{"formula": "GaAs (gallium arsenide)", "case": "Ni interstitial, neutral charge state", "xc": "DFT (PBEsol)", "distance between Ni and its 3 nearest As neighbours [Å]": 2.39, "distance between Ni and its 3 nearest Ga neighbours [Å]": 2.43}